Computed values

Zn₂SiO₄-II / LMBJ / computed widest gap near the Fermi level 5.095 eV / computed gap between filled and empty levels 5.095 eV; vs measured: Zn2SiO4 (willemite, R-3): band gap = 5.4 eV
calcium scandium copper selenide (CaScCuSe₃) [P2₁/m, #11], neutral missing scandium atom (VSc), simulation box of 24 atoms / HSE / computed widest gap near the Fermi level 1.275 eV / computed gap between filled and empty levels 0.000 eV
silver vanadium telluride (Ag₃VTe₄) [Pmn2₁, #31] / HSE / computed widest gap near the Fermi level 0.651 eV / computed gap between filled and empty levels 0.651 eV
sodium beryllium phosphide (NaBeP) [P-6m2, #187], aluminum at the beryllium position (AlBe), 1 of 12 replaced / PBEsol+D3(BJ) / computed widest gap near the Fermi level 0.537 eV / computed gap between filled and empty levels 0.000 eV